With PBEsol on rescaled r2SCAN geometries, we obtain for interstitial He in TiC (Fm-3m) (He takes a site of C and pushes that atom out, under 1 bar of He, if no compound forms) (remark: not checked against measurements) a log10 of the solubility in He atoms per host atom (100 °C) of -66.3, a log10 of the solubility in He atoms per host atom (400 °C) of -38.9 and a log10 of the solubility in He atoms per host atom (800 °C) of -26.2.